{"formula": "Cu2Al2SeTe3", "sg": "Cm", "xc": "GGA-PBEsol", "remark": "doubtful: the gap is so narrow that the bands may be inverted", "direction-averaged hole mass m_h (harmonic mean) [m_0]": 0.461}
{"formula": "BaMgY2O5", "sg": "Immm", "xc": "HSE12", "remark": "doubtful", "direction-averaged hole mass m_h (harmonic mean) [m_0]": 1.452}
{"formula": "RbKMgSnTe4", "sg": "I222", "xc": "SCAN", "direction-averaged hole mass m_h (harmonic mean) [m_0]": 0.700}
{"formula": "Cd4ZnHgS6", "sg": "Cm", "xc": "optB88-vdW", "direction-averaged hole mass m_h (harmonic mean) [m_0]": 0.280}
{"formula": "Ga2Al2PSb3", "sg": "Cm", "xc": "GGA-PBEsol", "direction-averaged hole mass m_h (harmonic mean) [m_0]": 0.133, "shear modulus (VRH average) [GPa]": 33.30, "Hill Young's modulus E_H [GPa]": 84.09, "VRH Poisson's ratio": 0.263, "empirically estimated Vickers hardness [GPa]": 5.028}
{"formula": "Cs3Ag3P2", "sg": "R-3m", "xc": "mTASK", "direction-averaged hole mass m_h (harmonic mean) [m_0]": 1.522}
{"formula": "Ti3Ni4Bi4", "sg": "I-42m", "xc": "r²SCAN", "direction-averaged hole mass m_h (harmonic mean) [m_0]": 0.792}
{"formula": "Ag3Sc2AlO6", "sg": "C2/m", "xc": "r²SCAN", "remark": "doubtful", "direction-averaged hole mass m_h (harmonic mean) [m_0]": 2.125}
{"formula": "BiSb7O12", "sg": "P1", "xc": "r²SCAN", "direction-averaged hole mass m_h (harmonic mean) [m_0]": 1.254}
{"formula": "AlGeO3", "sg": "P-31m", "xc": "TASK", "direction-averaged hole mass m_h (harmonic mean) [m_0]": 0.716}
{"formula": "CaNbVO6", "sg": "Cm", "xc": "GGA-PBEsol", "remark": "doubtful", "direction-averaged hole mass m_h (harmonic mean) [m_0]": 3.735}
{"formula": "B4PN3", "sg": "Imm2", "xc": "HSE", "direction-averaged hole mass m_h (harmonic mean) [m_0]": 0.765}
{"formula": "Cs3ClBr2", "sg": "P-3m1", "xc": "PBEsol+D3(BJ)", "remark": "doubtful", "direction-averaged hole mass m_h (harmonic mean) [m_0]": 2.097}
{"formula": "CuBi3O6", "sg": "P2/m", "xc": "GGA-PBEsol", "remark": "doubtful", "direction-averaged hole mass m_h (harmonic mean) [m_0]": 2.022}
{"formula": "Br4I3Cl", "sg": "Imm2", "xc": "r2SCAN+D3(BJ)", "direction-averaged hole mass m_h (harmonic mean) [m_0]": 1.333, "shear modulus (VRH average) [GPa]": 4.97, "Hill Young's modulus E_H [GPa]": 12.86, "ΔH_mix relative to BrCl (Cmcm) and BrI (Cmcm) [meV atom⁻¹]": -9.815, "VRH Poisson's ratio": 0.293}
{"formula": "KAg3ZrSe4", "sg": "P-43m", "xc": "MS-PBEl", "direction-averaged hole mass m_h (harmonic mean) [m_0]": 0.725}